* BaPb (space group P2₁2₁2₁): DFT (PBE) density 6.92 g/cc, decomposition energy (negative if stable) 44 meV atom⁻¹, cohesion energy 2.97 eV/atom, density of states at the Fermi level 0.06 per eV per atom
* RbMoRe2As3 (space group P21/m): r2SCAN+rVV10 density 7.74 g/cc, cohesion energy 4.86 eV/atom
* FI₃Th (space group Cmc2₁): r2SCAN+rVV10 density 5.83 g/cc, cohesion energy 4.41 eV/atom
* MnPtSb (space group F-43m): DFT (PBE) density 10.20 g/cc, decomposition energy (negative if stable) 61 meV atom⁻¹, cohesion energy 4.38 eV/atom, density of states at the Fermi level 0.32 per eV per atom [experimental value: density = 10.38 g/cm³ (C1b, slowly cooled from 850 C, ordered)]
* Hf2Co3BeSi4 (space group P-4m2): r2SCAN meta-GGA density 8.37 g/cc, decomposition energy (negative if stable) 45 meV atom⁻¹, cohesion energy 5.55 eV/atom, density of states at the Fermi level 0.34 per eV per atom
* P₂S₆Sn (space group R3): DFT (PBE) density 2.52 g/cc, decomposition energy (negative if stable) -11 meV atom⁻¹, cohesion energy 3.44 eV/atom
* PaTi₂ (space group R-3m): optB86b-vdW density 9.10 g/cc, decomposition energy (negative if stable) 167 meV atom⁻¹, density of states at the Fermi level 1.50 per eV per atom
* Ag2HgSnTe4 (space group I-42m): r2SCAN meta-GGA density 6.38 g/cc, decomposition energy (negative if stable) -11 meV atom⁻¹, cohesion energy 2.50 eV/atom, density of states at the Fermi level 0.007 per eV per atom
* Ca₃Na₂Sb₄ (space group P2₁/c): r2SCAN+rVV10 density 4.17 g/cc, cohesion energy 3.12 eV/atom
* B₂BaO₆Pb (space group R-3): r2SCAN+rVV10 density 5.66 g/cc, decomposition energy (negative if stable) 6 meV atom⁻¹, cohesion energy 5.87 eV/atom
* Mg3Fe2H14 (space group P-4m2): r2SCAN meta-GGA density 2.52 g/cc, decomposition energy (negative if stable) 66 meV atom⁻¹, cohesion energy 2.64 eV/atom
* Ag₂Li₂Sr (space group I4/mmm): r2SCAN meta-GGA density 4.54 g/cc, decomposition energy (negative if stable) 65 meV atom⁻¹, density of states at the Fermi level 0.43 per eV per atom
* TaTe₄Tl₃ (space group I-43m): r2SCAN meta-GGA density 7.30 g/cc, decomposition energy (negative if stable) -28 meV atom⁻¹, cohesion energy 3.31 eV/atom
* NaO₂V (space group R-3m): r2SCAN meta-GGA density 4.27 g/cc
* BLiO₃Zn (space group Cc): r2SCAN meta-GGA density 3.60 g/cc, decomposition energy (negative if stable) -1 meV atom⁻¹, cohesion energy 5.22 eV/atom
* Fe₂Se₄Zn (space group I-4): r2SCAN meta-GGA density 4.91 g/cc, cohesion energy 3.46 eV/atom